Computed values

Nb2Al (P42/mnm) by DFT-r2SCAN -> 4d orbital population per Nb atom (occupied states) 4.3, centroid of the occupied Nb 4d PDOS (E<sub>F</sub> = 0) -1.88 eV, 3p orbital population per Al atom (occupied states) 2.2, centroid of the occupied Al 3p PDOS (E<sub>F</sub> = 0) -2.86 eV
IrPdZnAl (P4mm) by DFT-r2SCAN -> 5d orbital population per Ir atom (occupied states) 8.3, centroid of the occupied Ir 5d PDOS (E<sub>F</sub> = 0) -3.36 eV, 4d orbital population per Pd atom (occupied states) 9.4, centroid of the occupied Pd 4d PDOS (E<sub>F</sub> = 0) -3.93 eV, 3d orbital population per Zn atom (occupied states) 10, centroid of the occupied Zn 3d PDOS (E<sub>F</sub> = 0) -7.62 eV
BaMgAu<sub>2</sub>Sn (I-4m2) by DFT-r2SCAN -> 5p orbital population per Sn atom (occupied states) 3.6, centroid of the occupied Sn 5p PDOS (E<sub>F</sub> = 0) -2.69 eV
BaInGeF (P4/nmm) by r2SCAN+rVV10 -> 4s orbital population per Ge atom (occupied states) 1.6, centroid of the occupied Ge 4s PDOS (E<sub>F</sub> = 0) -7.72 eV, 4p orbital population per Ge atom (occupied states) 3.1, centroid of the occupied Ge 4p PDOS (E<sub>F</sub> = 0) -2.17 eV, 2p orbital population per F atom (occupied states) 5.7, centroid of the occupied F 2p PDOS (E<sub>F</sub> = 0) -6.09 eV
Sc5Cu4Au (P4/mmm) by DFT-r2SCAN -> 3d orbital population per Sc atom (occupied states) 1.9, centroid of the occupied Sc 3d PDOS (E<sub>F</sub> = 0) -1.96 eV, 3d orbital population per Cu atom (occupied states) 9.7, centroid of the occupied Cu 3d PDOS (E<sub>F</sub> = 0) -3.35 eV, 5d orbital population per Au atom (occupied states) 9.6, centroid of the occupied Au 5d PDOS (E<sub>F</sub> = 0) -5.29 eV
ordered Mg<sub>0.25</sub>Cd<sub>0.75</sub>Te (I-42m) by r2SCAN+rVV10 -> 4d orbital population per Cd atom (occupied states) 10, VBM-referenced center of mass of the occupied Cd 4d partial DOS -8.13 eV, 5s orbital population per Te atom (occupied states) 1.9, VBM-referenced center of mass of the occupied Te 5s partial DOS -10.58 eV, 5p orbital population per Te atom (occupied states) 5.1, VBM-referenced center of mass of the occupied Te 5p partial DOS -1.82 eV
Y<sub>3</sub>Cu<sub>2</sub>Ga<sub>7</sub> (Cmmm) by DFT-r2SCAN -> 4d orbital population per Y atom (occupied states) 2.2, centroid of the occupied Y 4d PDOS (E<sub>F</sub> = 0) -2.36 eV, 3d orbital population per Cu atom (occupied states) 9.6, centroid of the occupied Cu 3d PDOS (E<sub>F</sub> = 0) -3.76 eV, 4s orbital population per Ga atom (occupied states) 1.1, centroid of the occupied Ga 4s PDOS (E<sub>F</sub> = 0) -6.48 eV
Bi2(SeO3)2(SeO4) (C2/c) by DFT-r2SCAN -> 2p orbital population per O atom (occupied states) 4.9, VBM-referenced center of mass of the occupied O 2p partial DOS -2.61 eV
MgAg5Au6 (Cmmm) by DFT-r2SCAN -> 4d orbital population per Ag atom (occupied states) 9.9, centroid of the occupied Ag 4d PDOS (E<sub>F</sub> = 0) -4.73 eV, 5d orbital population per Au atom (occupied states) 9.8, centroid of the occupied Au 5d PDOS (E<sub>F</sub> = 0) -4.50 eV
Cs<sub>2</sub>EuCl<sub>4</sub> (I4/mmm) by r2SCAN+rVV10 -> 5p orbital population per Cs atom (occupied states) 6.0, VBM-referenced center of mass of the occupied Cs 5p partial DOS -10.53 eV, 5d orbital population per Eu atom (occupied states) 1.0, VBM-referenced center of mass of the occupied Eu 5d partial DOS -5.81 eV, 4f orbital population per Eu atom (occupied states) 7.0, VBM-referenced center of mass of the occupied Eu 4f partial DOS -0.11 eV
ZnNpF<sub>6</sub> (Fm-3m) by r2SCAN+U -> 3d orbital population per Zn atom (occupied states) 9.9, VBM-referenced center of mass of the occupied Zn 3d partial DOS -3.83 eV, 6d orbital population per Np atom (occupied states) 1.1, VBM-referenced center of mass of the occupied Np 6d partial DOS -4.21 eV, 5f orbital population per Np atom (occupied states) 3.6, VBM-referenced center of mass of the occupied Np 5f partial DOS -0.70 eV
V<sub>3</sub>Ir<sub>2</sub>Ga<sub>3</sub> (P-62m) by DFT-r2SCAN -> 4p orbital population per Ga atom (occupied states) 2.3, centroid of the occupied Ga 4p PDOS (E<sub>F</sub> = 0) -3.60 eV